Calculated properties

compound, space group, method, a [Å], unit-cell parameter c [Å]
HfTiNi₂Ge₄, P4mm, r2SCAN, 3.744, 8.637